Calculated properties

* Ag4TeS7 (P1): DFT-PBEsol calculated band gap 1.0 eV
* Mo1 Nb1 W4 (No. 12), P = 2 GPa: DFT-HSE06 mean atomic volume 16 Å3/atom
* Sc1 Sr2 (No. 139): rSCAN average Fermi velocity 1.495 10⁵ m/s
* P1 Ta1 (No. 109), under uniaxial strain of -2.4% in the [110] direction: DFT-r2SCAN E(ε) − E(0) 12.01 meV per atom, uniaxial normal stress (compression negative) -10.44 GPa
* Ca6ZrS8 (Fm-3m): DFT-PBEsol static dielectric constant κ 13
* H4 Li1 Na3 Se4 (No. 1): DFT-r2SCAN average distance from Na to its 12 nearest neighbors 3.293 Å
* Al2 As1 Ga1 N2 (No. 156): DFT-PBEsol calculated band gap 0.0 eV
* Au1 Sr2 (No. 140): DFT-r2SCAN phonon-limited in-plane resistivity ρ_ab at 300 K 30.59 micro-ohm cm, phonon-limited resistivity along the c axis at 300 K 26.72 micro-ohm cm, electron-phonon interaction constant lambda 0.311, electron mean free path at 300 K 7.595 nm
* Ca3 Ga2 Sr1 Zn6 (No. 160): DFT-r2SCAN (remark: without LO-TO splitting) highest optical phonon frequency at Γ 199 1/cm
* Nb3 Pt2 V3 (No. 155): DFT-PBEsol enthalpy of formation -0.4 eV per atom
* MgRh2NiC (P4/mmm): DFT-r2SCAN length of lattice vector a 4.045 Å, unit-cell parameter c 3.763 Å, calculated density 8.114 g cm⁻³, mean NN distance 2.114 Å, shortest Mg–neighbor distance in the first coordination shell 2.762 Å, largest Mg–ligand distance in the first coordination shell 2.860 Å
* AgSnGaF6 (P312): DD-r²SCANH calculated minimum direct energy gap 6.367 eV
* Ga2 Ru1 (No. 70), ε_biax = +2% in the (100) plane: DFT-PBEsol mean atomic volume 14 Å3/atom
* Cr1 Hf2 In1 (No. 123), under uniaxial strain of +1.6% in the [100] direction: PET-OMat-S (machine-learned potential) (remark: without LO-TO splitting) highest optical phonon frequency at Γ 195 1/cm
* Ca2Sn2SiP (P4mm): DFT-PBEsol frequency of the lowest Γ-point optical mode (negative values denote imaginary frequencies) 52.64 1/cm
* As2 Eu1 Mg2 (No. 164): DFT-r2SCAN density of states N(E) averaged over approximately E_F ± 0.2 eV 0.963 states/eV per atom, spin polarization around the Fermi energy 99.84 %, largest single-site spin moment (m_max) 6.547 Bohr magnetons